Computed values

intermetallic Au₂Na₅Ag in No. 115 by DFT-r2SCAN (remark: doubtful: the cell and its end members may not have kept one structure) -> energy of mixing from AuAg3 and AuNa3 in the I4/mmm structure -14.58 meV/atom